Calculated properties

Crystal  Symmetry  Case  experiment  Method  Remark  Formation enthalpy [eV/atom]
Pt3 Ru1 Si4 Zr4  Pm  -  -  WC  doubtful: it includes the strain energy of another functional's geometry  -1.14
NbSn4S8Se2  P3m1  -  -  rev-vdW-DF2  -  -0.57
W3Fe  R-3m  -  -  PBE  -  0.13
Hf3 O8 Sn1  P3m1  -  -  PBEsol  -  -2.81
InGaAs2  R-3m  -  -  r2SCAN  -  -0.09
As1 Ga3 Sb2  I-4m2  -  -  PBE+D3  -  -0.21
Ag1 Al1 Nb1 Ru1  F-43m  -  -  PBE  -  -0.10
Hg1 P2 Rb4  R-3m  -  -  r2SCAN  doubtful: it includes the strain energy of another functional's geometry  -0.47
F1 H1 Mg1  F-43m  -  -  PET-MAD-S 1.6 (machine-learned potential)  -  -1.85
NbTi2MoN4  P4/mmm  -  -  PBE  doubtful: it includes the strain energy of another functional's geometry  -1.09
cubic lead titanate  Pm-3m  started as Pm-3m  PbTiO3 (macedonite, P4mm): formation enthalpy = -1198.7 kJ/mol (298.15 K)  MACE-MPA-0 (machine-learned potential)  -  -2.43
N3 Nb2 Ta1  Cm  -  -  LDA  doubtful: it includes the strain energy of another functional's geometry  -1.59
Ru2GeSi  Fm-3m  -  -  r2SCAN  -  -0.40
ordered Ge0.75Si0.25  Cm  -  -  r²SCAN+SOC  doubtful: it includes the strain energy of another functional's geometry  0.02
Mo1 Pt1 Se4  P3m1  -  -  PBEsol  doubtful: it includes the strain energy of another functional's geometry  -0.31
Al1 Co1 Ti2  P4/mmm  -  -  PBEsol  -  -0.30
Ge3 O8 Ti1  C2/m  -  -  PBEsol  doubtful: it includes the strain energy of another functional's geometry  -2.07
Ag2CuSn  P21/m  -  -  PET-OMAD-S (machine-learned potential)  -  0.00
As1 I2 In1 Pb1  P-6m2  -  -  LDA  doubtful: it includes the strain energy of another functional's geometry  -0.35
Cd1 Mg2 O4 Zn1  P4mm  -  -  PBE+D2  -  -1.93
hafnium nitride  P6_3/mmc  -  HfN (B1, Fm-3m): formation enthalpy = -88.2 kcal/mol (298 K)  PBE  -  -1.80
Co1 Ir1 Ni1 Si6  P3m1  -  -  LDA  doubtful: it includes the strain energy of another functional's geometry  -0.53
ordered Rh2P0.5As0.5  R-3m  -  -  PBEsol  -  -0.62
Co1 Ni2 Si6  I4/mmm  -  -  r2SCAN  doubtful: it includes the strain energy of another functional's geometry  -0.41
Ta4NbN5  P-6m2  -  -  PBEsol  -  -1.37
KLaHfTiO6  F-43m  -  -  PBEsol  -  -3.21
Mo1 Re2 Te8 W1  Pm  -  -  optB88-vdW  -  0.01
ordered MoS1.5Se0.5  P3m1  -  -  r²SCAN+D3(BJ)  -  -0.98
HfTiSiGe  Pmm2  -  -  PBEsol  -  -0.54
Au1 Cu1 Sn2  R3  -  -  PBE  -  -0.10
Ba2 O6 Ru1 Ta1  P4/mmm  -  -  r2SCAN  doubtful: it includes the strain energy of another functional's geometry  -2.69
O8 Si1 Ti1 Zr2  Cmmm  -  -  LAK  doubtful: it includes the strain energy of another functional's geometry  -3.32